{"formula": "HCOOH(a) → HCOO(a) + H(a) on the Mo(321) surface with a preadsorbed bromine density of 6.3 atoms/nm²", "case": "A = 1.11 nm²", "xc": "optB88-vdW//rev-vdW-DF2", "remark": "the same calculation in rev-vdW-DF2 missed its lab check on clean surfaces' barriers; any barrier to entering the layer is left out", "transition-state energy referenced to the vapor-phase reactant [eV]": -0.58}
{"formula": "reaction Ru(cymene)(chd)* → Ru(chd)* + cymene* on Ru(0001) precovered with 5.7 NH per nm²", "case": "1.59 nm² cell, chd: 1,3-cyclohexadiene, cymene: p-cymene", "xc": "rev-vdW-DF2", "remark": "this method missed its lab check on clean surfaces' barriers; the path may rise further; any barrier to entering the layer is left out; only an estimate, as no saddle converged", "transition-state energy referenced to the vapor-phase reactant [eV]": -0.04}
{"formula": "the reaction Rh(EtCp)(chd)* → Rh(cyclo[C(CHCH3)CHCHCHCH])(chd)* + H* on Rh(111) precovered with 7.6 O per nm²", "case": "1.57 nm² cell, chd: 1,3-cyclohexadiene", "xc": "RPBE//rev-vdW-DF2", "remark": "the layer has a lower arrangement that the search missed; the barrier may be too high, as the path starts above the reactants' lowest state; counts from the reactant's rearranged layer; the top may be too high, as its layer is in a higher form than the reactant's; the search may have missed a lower arrangement of the layer; any barrier to entering the layer is left out", "transition-state energy referenced to the vapor-phase reactant [eV]": 2.07}
{"formula": "the reaction Ir(MeCp)(chd)* → Ir(cyclo[CH2CHCHCHCHCH])(MeCp)* + H* on Ir(211) precovered with 7.7 CO per nm²", "case": "1.82 nm² cell, chd: 1,3-cyclohexadiene", "xc": "r²SCAN+rVV10//rev-vdW-DF2", "remark": "the same calculation in rev-vdW-DF2 missed its lab check on clean surfaces' barriers; any barrier to entering the layer is left out; the top lies below the separated reactants or products", "transition-state energy referenced to the vapor-phase reactant [eV]": -2.53}